{"formula": "δ′-LiAl₃", "case": "+6.75% shear strain between [001] and [110]", "xc": "GGA-PBEsol", "electronic DOS in a window of about ±0.2 eV centered on the Fermi energy [states/eV per atom]": 0.327}